compound	symmetry	functional	volume-specific absorption cross-section σ_abs/V of a small sphere in H₂O (400–700 nm) [μm²/μm³]	volume-specific absorption cross-section σ_abs/V of a small sphere in H₂O (700–1350 nm) [μm²/μm³]
Sr2YPd4Sb3	P-4m2	r2SCAN	19	8.3
Ga6Ni10B	P-31m, trigonal	r2SCAN	18	6.0
Co2YB2	I4/mmm, tetragonal	r2SCAN	20	6.5
Mg9La2Sr	R-3m, rhombohedral	r2SCAN	20	4.9
Ti4CP2N	P-3m1, trigonal	r2SCAN	13	5.5
Ni2Y5Sb	I4/mcm, tetragonal	r2SCAN	21	6.3
ScLi2SbO	P4/mmm, tetragonal	r2SCAN	11	3.7
Nb (columbium)	Fddd, orthorhombic	r2SCAN	11	4.0